Simulation summary

With PBEsol, we obtain for CdMg₂Te₃ (space group Cmc2₁) a lowest zone-center optical phonon frequency (negative if imaginary) of 31.74 cm-1. With HSE06, we obtain for CsK4CuO2S (space group P4/mmm) a lowest zone-center optical phonon frequency (negative if imaginary) of 44.99 cm-1.